Within r2SCAN, CsScF4 (Cmcm) is found to have a me* of 2.00 m_0.